Simulation summary

formula  system  functional  remark  Cl 2p XPS chemical shift vs. Cl on the C site (q = +3) [eV]
4H-SiC  pair made of a B-on-C substitution and a Cl-on-C substitution, 4H polytype, charge -2, on the C site with 4 Si at 1.88 to 1.90 Å and the C site with 4 Si at 1.89 Å, atom: Cl with 4 Si at 2.17 to 2.62 Å, part of the defect  HSE06 ΔSCF on r²SCAN geometries  such values missed their lab check, which had only other elements  -3.03